compound, space group, functional, result
Mo15Se19, P63/m, DFT (r2SCAN), E_form -0.58 eV atom⁻¹
KZnGaF6, Imma, DFT (r2SCAN), energy above the convex hull 22 meV atom⁻¹; energy of cohesion 4.02 eV atom⁻¹; density 3.60 g/cc
MgZrSb, P4/nmm, DFT (r2SCAN), Mg–Sb nearest-neighbor distance 2.88 angstrom; Zr–Sb nearest-neighbor distance 3.04 angstrom
AlRu₂Si, P4/mmm, DFT (r2SCAN), volume 12.7 Å³/atom
CrTi₃B₄, Pmmm, DFT (r2SCAN), C11 564 GPa; C12 95.1 GPa; C13 58.6 GPa; C22 404 GPa; C23 90.5 GPa; C33 496 GPa
CsCl-type TlI, Pm-3m, r2SCAN+SOC, spin splitting of the valence band 0.00 meV; linear-in-k valence-band spin-splitting parameter 0.00 eV Å; conduction-band split-off energy 1.08 eV; magnitude of the conduction-band spin splitting 0.00 meV; spin-splitting parameter α of the conduction band 0.00 eV Å
Co₃Y₂P₄, P4̄m2, DFT (r2SCAN), C_abs/V of a small sphere in water (400–700 nm) 16 μm²/μm³; C_abs/V of a small sphere in water (700–1350 nm) 6.8 μm²/μm³
Ti4NiC2, Cmcm, DFT (r2SCAN), reflectance trough wavelength 570 nm; reflectance at the dip 43 %
BiCaRb, P4/nmm, r2SCAN+rVV10, E_form -0.88 eV atom⁻¹
Ga₄PtIr₃Ca₂, P4̄m2, DFT (r2SCAN), D(E_F) 0.35 per eV per atom
Ni₃FeY₂Ge₄, P4̄m2, DFT (r2SCAN), D(E_F) 0.40 per eV per atom
Ag₂NdTlS₃, Pnma, DFT (r2SCAN), CBM effective mass 0.61 mₑ